When the reaction In-O-H* + ZnEt2 → In-O-ZnEt* + C2H6 (next cycle's ligand exchange; following O-H* + InMe3 → O-InMe2* + CH4 and then O-InMe2* + H2O → O-InMe(OH)* + CH4 and then O-InMe(OH)* + H2O → O-In(OH)2* + CH4; the grafted In is bonded to one O and one OH of the surface) on α-cristobalite SiO<sub>2</sub>(101) slab with 4.9 single Si–OH groups per square nanometer of surface (1.63 nm² supercell) is calculated with transition-state theory on RPBE//r2SCAN+rVV10 (remark: r2SCAN+rVV10 missed its lab check on barriers; the starting surface has a lower form), the log10(r/s⁻¹) per free site from the gas at 1 Torr and 100 °C is -17.2, the log10(r/s⁻¹) per free site from the gas at 1 Torr and 200 °C is -13.6, the log10(r/s⁻¹) per free site from the gas at 1 Torr and 300 °C is -11.3 and the log10(r/s⁻¹) per free site from the gas at 1 Torr and 400 °C is -9.6.